Computed values

We ran r2SCAN+rVV10 on NaKTaNbO6 (space group R3, no. 146) and found that its electron effective mass is 0.60 electron masses. When ordered Na0.5Li0.5S (space group P6_3/mmc, no. 194) ((0001)-plane biaxial strain: +0.75%) is calculated with PBE, the electron effective mass is 0.39 electron masses. When BeSc2P2S (space group P-6m2, no. 187) (under 1.5 GPa pressure) is calculated with r²SCAN, the electron effective mass is 0.61 electron masses. When LaLuAl2O6 (space group I-42m) (+3% biaxial strain in the (001) plane) is calculated with PBE, the electron effective mass is 0.85 electron masses. We ran SCAN on CHfSiO6 (space group P1) (+1% biaxial strain in the (100) plane) and found that its electron effective mass is 1.93 electron masses. When ordered NaCl0.6Br0.4 (space group Immm, no. 71) (keeping the Ag5Cl3Br2 lattice) is calculated with PBEsol, the electron effective mass is 0.34 electron masses. When Ag2TeO3 (space group C2/m) (-2% uniaxial strain along [100]) is calculated with PBEsol, the electron effective mass is 1.08 electron masses. When W2Mo2S7Se (space group P3m1) (+2% biaxial strain in the (0001) plane, other dimensions held) is calculated with GFN1-xTB (tight binding) (remark: doubtful: it relaxed to a cell whose proportions differ from the given one's by over 8%), the electron effective mass is 0.80 electron masses. We ran PBEsol on lanthanum aluminium oxide (space group Imma, no. 74) and found that its electron effective mass is 0.63 electron masses. We ran LDA on ordered Hf0.5Zr0.5O2 (space group Pc, no. 7) ((100)-plane biaxial strain: +1%) and found that its electron effective mass is 1.21 electron masses. When a 2D sheet of PbBi2Se4 (uniaxial strain εyy = +2%, y in-plane and ⊥ shortest lattice vector) is calculated with WC, the electron effective mass is 0.11 electron masses. When ordered Sn0.5Si0.5O2 (space group P2_1/c, no. 14) (+2.4% (001) biaxial strain, out-of-plane dimension fixed) is calculated with PBEsol, the electron effective mass is 0.26 electron masses. We ran PBE on PbCdF4 (space group P4/mmm, no. 123) and found that its electron effective mass is 0.50 electron masses. When Ga5AlP6 (space group Cm, no. 8) (-3% uniaxial strain parallel to [010]) is calculated with PBE+D3, the electron effective mass is 0.33 electron masses. We ran revTPSS on diniobium pentoxide (space group Pbam, no. 55) (+0.5% uniaxial strain parallel to [010]) and found that its electron effective mass is 1.02 electron masses. Experimentally, Nb2O5 (α) has an electron mass of 4 m_e (oxygen-deficient, n-type, Seebeck effect). When LuH3O3 (space group P6_3, no. 173) ((11-20)-plane biaxial strain: +3%) is calculated with PBEsol, the electron effective mass is 0.46 electron masses. When ordered AlP0.2As0.8 (space group R3m, no. 160) ((0001)-plane biaxial strain: -0.5%) is calculated with revTPSS, the electron effective mass is 0.31 electron masses. When HfSn2SiO8 (space group Pmmm, no. 47) ((001)-plane biaxial strain: +1%) is calculated with r²SCAN, the electron effective mass is 0.30 electron masses. When MgCdZnO3 (space group P3m1, no. 156) (-0.75% uniaxial strain parallel to [1-100]) is calculated with GLLB-SC, the electron effective mass is 0.26 electron masses. We ran optB86b-vdW on a sheet of In4TeSeS2 and found that its electron effective mass is 0.20 electron masses. We ran RPBE on RbAgS (space group P4/nmm, no. 129) (keeping the RbNaS lattice) and found that its electron effective mass is 0.21 electron masses. We ran revPBE on wurtzite magnesium telluride (space group P6_3mc, no. 186) (+1% (0001) biaxial strain, out-of-plane dimension fixed) and found that its electron effective mass is 0.18 electron masses. When ordered Sc0.5In0.5N (space group R-3m, no. 166) is calculated with PBEsol, the electron effective mass is 0.70 electron masses. When β-copper tetraiodomercurate (space group I-42m, no. 121) is calculated with LDA (remark: doubtful: the gap is so narrow that the bands may be inverted), the electron effective mass is 0.11 electron masses. We ran r2SCAN+rVV10 on LaAlTa2S8 (space group Cm) and found that its electron effective mass is 0.80 electron masses. We ran PBEsol on Ba2ZrTiO6 (space group P4/mmm, no. 123) (under +2.4% shear between [100] and [001]) and found that its electron effective mass is 0.67 electron masses. We ran PW91 on BC2P (space group P222_1, no. 17) and found that its electron effective mass is 0.41 electron masses. When Sc2In2GaN5 (space group R3m, no. 160) is calculated with BLYP, the electron effective mass is 0.16 electron masses. When Sc2In2AlN5 (space group R3m, no. 160) is calculated with r2SCAN+rVV10, the electron effective mass is 0.46 electron masses. We ran PBE on ScAl3O6 (space group R3, no. 146) and found that its electron effective mass is 2.62 electron masses. We ran r²SCAN on Sc3AlN4 (space group Pm) (on the lattice of In3AlN4) (remark: doubtful) and found that its electron effective mass is 1.39 electron masses. When InSc2AlO6 (space group R3, no. 146) ((0001)-plane biaxial strain: +0.5%) is calculated with LAK, the electron effective mass is 0.52 electron masses.